DFT results

[DFT (LDA)] polar Pca2₁ HfO2 containing Ca on 3.12% of cation sites together with compensating O-site vacancies on 1.56% of O sites, biaxially strained (0%) (111) film, single Hf31CaO63 SQS, coherent polarization reversal, O-crossing path through Pbcm (cation planes traversed) (remark: the same calculation in r2SCAN+rVV10 missed its lab check; real films switch at far lower fields): theoretical intrinsic coercivity from the steepest slope of the polarization-reversal path, forward = 21.7 MV/cm, intrinsic coercive field from max. dE/dP along the path, backward switching = 20.0 MV/cm
[HSE06 on r2SCAN geometries] non-crystalline In–Ga–Zn oxide with [In]:[Ga]:[Zn] = 1:3:2, Ga atom (neighbours O at 1.78, 1.84 and 1.88 Å; nearest metal In at 3.11 Å; 1.77 Å from the defect) at an O vacancy (charge +1; the missing O was bonded to 2 Ga and 1 Zn; nearest metals Ga at 1.8 Å, Ga at 1.8 Å, Zn at 2.1 Å, Ga at 2.9 Å and Zn at 3.5 Å) (remark: not checked against measurements; a learned potential made the glass; this method's Ga and In couplings were 30 to 70% too small in two measured radicals; the isotropic part lacks core polarization; this form is never the stable one in HSE06): Ga-69 isotropic HFCC = 483 MHz, principal hyperfine parameter A_ii(⁶⁹Ga), smallest by absolute value = 439 MHz, gallium-69 principal hyperfine parameter A of intermediate magnitude = 442 MHz, largest-magnitude principal value of the ⁶⁹Ga hyperfine tensor = 567 MHz